S4 Se4 Si1 V4 [No. 216] | r²SCAN | elastic stiffness C11 98.0 GPa | elastic stiffness C12 33.0 GPa | elastic stiffness C44 46.7 GPa
Ga3 Ni1 Sr1 [No. 63] | r²SCAN | E_form -0.47 eV/atom